DFT results

Calculations on PdFrAtO6 (#149) with r2SCAN meta-GGA yield an electric field gradient V_zz at Fr of -37.4 ×10²¹ V/m², a quadrupole asymmetry parameter for francium of 0.00, an electric field gradient V_zz at At of 14.6 ×10²¹ V/m², a quadrupole asymmetry parameter for astatine of 0.00, an electric field gradient V_zz at O of -15.1 ×10²¹ V/m² and a quadrupole asymmetry parameter for oxygen of 0.61.

With r2SCAN meta-GGA, we obtain for BaScMgPt2 intermetallic (#119) (remark: metallic, and in good metals electrons carry most of the heat) a B/G of 2.74, a v_l of 3.58 km s⁻¹, a transverse wave speed c_T of 1.78 km s⁻¹, an average speed of sound of 1.99 km s⁻¹, a characteristic Debye temperature Θ of 207 K and a minimum lattice thermal conductivity κ_min of 0.48 W/mK.

With r2SCAN+rVV10, we obtain for BaSnS3 (barium tin sulfide) (#15) an electron band mass of 0.96 mₑ.

With r2SCAN meta-GGA, we obtain for GaSc3CN (#164) a dip position in the reflection spectrum of 420 nm and a reflectance R(λ_dip) of 29 %.

With r2SCAN meta-GGA, we obtain for Bi12GaO20 (I23) an avg. Bader vol. (Bi) of 19.3 Å³, an avg. Bader vol. (Ga) of 8.7 Å³ and an avg. Bader vol. (O) of 13.9 Å³.

Calculations on Y2SiBr2 (#164) with r2SCAN+rVV10 yield a m_e* in the ab plane of 0.21 mₑ and an electron effective mass along c of 1.2 mₑ.

With r2SCAN meta-GGA, we obtain for PaTlGeO5 (#15) a formation enthalpy of -2.5 eV per atom.

With r2SCAN meta-GGA, we obtain for Cs2LiAg3F12 (cesium lithium silver fluoride) (#148) a magnetization M of 0.0 μB/atom.

With r2SCAN+rVV10, we obtain for Cs2RbK3H6 (cesium rubidium potassium hydride) (#12) a m_e* (DOS) of 1.1 mₑ, an effective density of states in the conduction band at 300 K of 2.8e+19 cm⁻³, an energy difference between the first and second conduction bands of 0.29 eV, an effective mass of holes of 1.1 mₑ, a m*_DOS,h of 1.3 mₑ and an effective density of states at the valence band edge at 300 K of 3.9e+19 cm⁻³.

Calculations on recoil-free γ-ray resonance absorption by ruthenium-99 in RuFeLaSrO6 (#7) with r2SCAN meta-GGA yield a δ_IS (Ru, rel. to Ru metal) of -0.25 mm/s, a signed quadrupole coupling constant (QCC) of Ru of 0.81 mm/s, an electric field gradient V_zz at Ru of 10.4 ×10²¹ V/m² and a quadrupole asymmetry parameter for ruthenium of 0.25.

Calculations on SrYCuTe2S (Cmcm) with r2SCAN+rVV10 yield an electric field gradient V_zz at Sr of -0.42 ×10²¹ V/m², a quadrupole asymmetry parameter for strontium of 0.71, a Sr quadrupolar coupling constant C_Q (absolute value) of 3.12 MHz, a highest NQR transition frequency for Sr of 0.498 MHz, an electric field gradient V_zz at Y of -1.25 ×10²¹ V/m² and a quadrupole asymmetry parameter for yttrium of 0.71.

With HSE06 hybrid DFT, we obtain for Sc2HfS4 (scandium hafnium sulfide) (#65) a theoretical band gap E_g of 0.0 eV.